Calculated properties

Formula & Symmetry & Functional & Incompressibility [GPa] \\
\hline
sodium beryllium phosphide NaBeP & P-6m2, #187 & PET-MAD-S 1.6 (machine-learned potential) & 52 \\
Ag2 Se1 Te2 & C2/m, #12 & HSE06 hybrid DFT & 54 \\
rubidium cesium palladium carbide RbCsPdC2 & P3m1, #156 & DFT (PBEsol) & 34 \\
InAl4BAs6 & P3m1 & DFT (PBEsol) & 73 \\
S1 Se2 Te1 Zn4 & R3m, #160 & Stillinger-Weber (force field) & 88 \\
Al3 As2 In4 P5 & R3m, #160 & PET-OMat-S (machine-learned potential) & 63 \\
Ge1 Os4 Si3 & R3, #146 & DFT (PBEsol) & 223 \\
La2Pt2Zn & Immm & r2SCAN meta-GGA & 98 \\
As1 Ca1 Cd1 Sb1 Sr1 & Cmc21, #36 & DFT (PBEsol) & 41 \\
cubic perovskite CsMgCl3 & Pm-3m & r2SCAN meta-GGA & 37 \\
HgGe2ZnTe4 & C2/m & DFT (PBEsol) & 58 \\
MgYPt2 & P4/mmm & HSE06 hybrid DFT & 121 \\
intermetallic ScPt5Al2 & I4/mmm, #139 & r2SCAN meta-GGA & 210 \\
Ba1 I6 K1 Rb1 Sn1 & R3, #146 & MACE-MPA-0 (machine-learned potential) & 15 \\
SrTiPt2Ga & I-4m2 & DFT (PBEsol) & 112 \\
CaCu2AgZn2 & P-3m1 & SevenNet-l3i5 (machine-learned potential) & 69 \\
Li3NbO4 (trilithium niobate) & I-42m, #121 & PET-OMat-S (machine-learned potential) & 59 \\
platinum selenide Pt3Se2 & R32, #155 & DFT (PBEsol) & 139 \\
BeZnI4 & I222 & rVV10 & 12 \\
intermetallic Nb2Co5Ni & Cmmm, #65 & MACE-MPA-0 (machine-learned potential) & 210 \\
tantalum niobium cobalt germanide Ta3NbCo4Ge4 & P-43m, #215 & DFT (PBEsol) & 206 \\
Ca1 N4 P2 & Cc, #9 & DFT (PBEsol) & 113 \\
B1 Mg1 N3 Sr2 & P4/mmm, #123 & MACE-MPA-0 (machine-learned potential) & 82 \\
intermetallic NbAg4 & I4/m, #87 & MACE-MPA-0 (machine-learned potential) & 106 \\
Cr6S & P-31m & DFT (PBEsol) & 217 \\
In3AlP2Sb2 & Cmm2 & DFT (PBEsol) & 55 \\
niobium titanium germanide NbTi3Ge2 & I4mm, #107 & DFT (PBEsol) & 152 \\
intermetallic HfTiZnGa & I-4m2, #119 & PET-OMAD-S (machine-learned potential) & 115 \\
TaNi4 & I4/m & EAM (force field) & 208 \\
Sc2Al2AsS3 & Imm2 & DFT (PBEsol) & 76 \\
SrTa2O6 (strontium metatantalate) & P-31m, #162 & DFT (PBEsol) & 102 \\
intermetallic AgLa2Y & P4mm, #99 & MACE-MPA-0 (machine-learned potential) & 34 \\